First-principles data

Within DFT-r2SCAN, Au₂PdZn₈ [Imm2, no. 44] is found to have an interband ε2 (0.5 eV) of 170, an interband ε2 (0.75 eV) of 68, an interband ε2 (1 eV) of 35, an interband ε2 (1.25 eV) of 24, an interband ε2 (1.5 eV) of 22 and an interband ε2 (2 eV) of 22. Within DFT-r2SCAN, C₁₅Dy₁₂Re₅ [P6̄2m, no. 189] is found to have an interband ε2 (0.5 eV) of 12, an interband ε2 (0.75 eV) of 12, an interband ε2 (1 eV) of 11, an interband ε2 (1.25 eV) of 13, an interband ε2 (1.5 eV) of 18 and an interband ε2 (2 eV) of 14. Within DFT-r2SCAN, Au₃Ba₂CuGe₄ [P4̄m2, no. 115] is found to have an interband ε2 (3 eV) of 11 and an interband ε2 (5 eV) of 7.2. BaCa2Al [P4mm] was studied in DFT-r2SCAN, where its interband ε2 (0.5 eV) equals 67, its interband ε2 (0.75 eV) equals 69, its interband ε2 (1 eV) equals 37, its interband ε2 (1.25 eV) equals 19, its interband ε2 (1.5 eV) equals 15 and its interband ε2 (2 eV) equals 6.7. Within DFT-r2SCAN, ScPtAlSi [Cmc21] is found to have an interband ε2 (0.5 eV) of 19, an interband ε2 (0.75 eV) of 19, an interband ε2 (1 eV) of 20, an interband ε2 (1.25 eV) of 24, an interband ε2 (1.5 eV) of 27 and an interband ε2 (2 eV) of 22. Within DFT-r2SCAN, ordered Zr₀.₅Ti₀.₅Mo₇ [Cmmm, no. 65] is found to have an interband ε2 (0.5 eV) of 69, an interband ε2 (0.75 eV) of 43, an interband ε2 (1 eV) of 42, an interband ε2 (1.25 eV) of 40, an interband ε2 (1.5 eV) of 34 and an interband ε2 (2 eV) of 30. Within DFT-r2SCAN, GaIr₂Ni [Fm3̄m, no. 225] is found to have an interband ε2 (3 eV) of 17 and an interband ε2 (5 eV) of 7.4. Within DFT-r2SCAN, GePt₈Sr₂ [Amm2, no. 38] is found to have an interband ε2 (3 eV) of 12 and an interband ε2 (5 eV) of 5.3. AlCu₂LaSi [P4/nmm, no. 129] was studied in DFT-r2SCAN, where its interband ε2 (3 eV) equals 13 and its interband ε2 (5 eV) equals 9.2. Within DFT-r2SCAN, gamma-TiH [P42/mmc] is found to have an interband ε2 (0.5 eV) of 30, an interband ε2 (0.75 eV) of 31, an interband ε2 (1 eV) of 28, an interband ε2 (1.25 eV) of 25, an interband ε2 (1.5 eV) of 22 and an interband ε2 (2 eV) of 18. Ba₃O₉Ta₂Yb [P3̄m1, no. 164] was studied in DFT-r2SCAN, where its interband ε2 (3 eV) equals 0.05 and its interband ε2 (5 eV) equals 2.1. Within DFT-r2SCAN, Bi₂In₉Mg [P4/mmm, no. 123] is found to have an interband ε2 (0.5 eV) of 194, an interband ε2 (0.75 eV) of 133, an interband ε2 (1 eV) of 80, an interband ε2 (1.25 eV) of 54, an interband ε2 (1.5 eV) of 37 and an interband ε2 (2 eV) of 21. LaPdSn₅ [P4/mmm, no. 123] was studied in DFT-r2SCAN, where its interband ε2 (0.5 eV) equals 95, its interband ε2 (0.75 eV) equals 91, its interband ε2 (1 eV) equals 60, its interband ε2 (1.25 eV) equals 48, its interband ε2 (1.5 eV) equals 36 and its interband ε2 (2 eV) equals 24. Au₇Sr₂Zn [P4̄m2, no. 115] was studied in DFT-r2SCAN, where its interband ε2 (0.5 eV) equals 107, its interband ε2 (0.75 eV) equals 41, its interband ε2 (1 eV) equals 27, its interband ε2 (1.25 eV) equals 19, its interband ε2 (1.5 eV) equals 15 and its interband ε2 (2 eV) equals 8.4. Within DFT-r2SCAN, Y5Cu2Te [I4/mcm] is found to have an interband ε2 (3 eV) of 7.2 and an interband ε2 (5 eV) of 7.3. Within DFT-r2SCAN, Al₂CuPd₆ [P4₂/mnm, no. 136] is found to have an interband ε2 (0.5 eV) of 53, an interband ε2 (0.75 eV) of 42, an interband ε2 (1 eV) of 29, an interband ε2 (1.25 eV) of 25, an interband ε2 (1.5 eV) of 21 and an interband ε2 (2 eV) of 17. Within DFT-r2SCAN, CrRh₂V [P4/mmm, no. 123] is found to have an interband ε2 (3 eV) of 21 and an interband ε2 (5 eV) of 9.5. Ag₂Al₂In [P4/mbm, no. 127] was studied in DFT-r2SCAN, where its interband ε2 (3 eV) equals 8.7 and its interband ε2 (5 eV) equals 2.5. Within r2SCAN+rVV10, ordered BiAs₀.₅P₀.₅ [R3m, no. 160] is found to have an interband ε2 (3 eV) of 35 and an interband ε2 (5 eV) of 7.2. Within DFT-r2SCAN, Mg3In [I4/mmm] is found to have an interband ε2 (0.5 eV) of 37, an interband ε2 (0.75 eV) of 42, an interband ε2 (1 eV) of 58, an interband ε2 (1.25 eV) of 47, an interband ε2 (1.5 eV) of 41 and an interband ε2 (2 eV) of 14. Within DFT-r2SCAN, As₂ScY [P4/mmm, no. 123] is found to have an interband ε2 (3 eV) of 11 and an interband ε2 (5 eV) of 7.7. Ca2AlSi2 [P4/mbm] was studied in DFT-r2SCAN, where its interband ε2 (0.5 eV) equals 24, its interband ε2 (0.75 eV) equals 16, its interband ε2 (1 eV) equals 18, its interband ε2 (1.25 eV) equals 22, its interband ε2 (1.5 eV) equals 18 and its interband ε2 (2 eV) equals 12. CuMgPdZn [F4̄3m, no. 216] was studied in DFT-r2SCAN, where its interband ε2 (3 eV) equals 5.7 and its interband ε2 (5 eV) equals 5.2. Al₂C [P3̄m1, no. 164] was studied in DFT-r2SCAN, where its interband ε2 (3 eV) equals 12 and its interband ε2 (5 eV) equals 8.2.